Simulation summary

compound, symmetry, functional, theoretical band gap [eV]
cubic HfSi, "F-43m, no. 216", r2SCAN+SOC, 0.20
Zn6SeTe5, R3, vdW-DF3-opt2, 0.95